compound & system & functional & remark & result \\
\hline
Ag substituting for one Ti atom at a depth of 0.8 Å in Si/Ti-terminated TiSi(210) & lattice parameters b < c < a & RPBE on rescaled rev-vdW-DF2 geometries & the same calculation in rev-vdW-DF2 missed its lab check on pure metals & substitution energy of Ag for Ti relative to bulk Ag and bulk Ti 1.99 eV; energy change on moving the impurity to this site from an equivalent site 5.1 Å below the surface -1.22 eV \\
Ag_Si in C54-TiSi₂(131) (Si/Ti termination, site depth 4.6 Å) & indices refer to a cell with a < b < c & rev-vdW-DF2 & this method missed its lab check on pure metals & substitution energy of Ag for Si relative to bulk Ag and bulk Si 2.22 eV \\